Computed values

compound	space group	system	theory	remark	lowest antisite pair formation energy [eV]
CaLaPd	Cmcm	-	r2SCAN+rVV10	-	0.52
MnNi3Ga	Amm2	elements: metals	r²SCAN	-	0.07
La2Rh3Sn5	Ibam	-	r2SCAN+rVV10	-	1.83
Sb8Te3	R-3m	elements: metals	r²SCAN	-	0.28
AgZn2AlSe4	I-42m	-	r2SCAN+rVV10	-	0.33
ErRhIn	P-62m	-	r²SCAN	-	1.34
Lu5Pd2Bi	I4/mcm	-	r²SCAN	-	1.03
Zr2Ni2GaSb	I-42d	-	r²SCAN	-	0.15
Co2NbSi	Fm-3m	-	r²SCAN	-	0.91
RhAs2	P21/c	elements: metals	r2SCAN+rVV10	-	4.41
Zr2NiGa8	P4/mmm	-	r²SCAN	-	1.76
Co2B	I4/mcm	-	r²SCAN	another defect is cheaper	3.96
Fe5Pt3	Cmmm	-	r²SCAN	-	0.14
YNbN2	P63/mmc	-	r²SCAN	-	2.35
Mg3Cu2Si2	Pbcm	elements: metals	r²SCAN	-	0.92
Cu2BeSnTe4	I-4	-	r2SCAN+rVV10	-	0.28
Fe11Rh5	P4/mmm	-	r²SCAN	-	-0.11
Cu2BeGeS4	I-4	elements: metals	r²SCAN	-	0.55
Y2Ni15Cu2	R-3m	-	r²SCAN	-	0.08
Co8Ga	I4/mmm	-	r²SCAN	-	0.16
AuGeAs	C2	-	r²SCAN	-	-0.02
Zr4AlC2	Cmcm	-	r²SCAN	-	3.72
Sn2Sb2Te5	P-3m1	-	r²SCAN	-	0.09
La3SbO	Pm-3m	-	r2SCAN+rVV10	-	2.36